Computed values

Formula	Space group	Case	Method	Thickness for OD 3 at 193 nm [nm]	Real part of the film's complex refractive index at 193 nm	Extinction coefficient κ of the film at a wavelength of 193 nm
cubic DyLu3Hg4	Im-3m	gap: HSE06	PBEsol, with independent particles	56	1.32	1.97
orthorhombic Ti3W2ReSi12	C222	gap: HSE06	r²SCAN, with independent particles	29	2.26	3.55